According to PBEsol, an isolated Mo adatom on Al(111) under 1.5% biaxial compressive strain (remark: the same calculation in r2SCAN+rVV10 missed its lab check on metal adatoms; functionals disagree on its spin) has an adsorption energy from the free atom (negative if bound) of -3.615 eV.

According to DD-PBE0 on HSE06 geometries, the Mo-O pair (Mo_In–O_i) in c-In2O3 (charge 0, spin 1/2, on the In site with 6 O at a mean 2.19 Å, about C1 symmetry, nucleus: In with 6 O at 2.13 to 2.31 Å, 3.31 Å from the atom with the most spin) (remark: the isotropic part lacks core polarization) has an isotropic ¹¹⁵In hyperfine coupling a of 203 MHz and an axial ¹¹⁵In hyperfine coupling b (A∥ = a + 2b) of 4.82 MHz.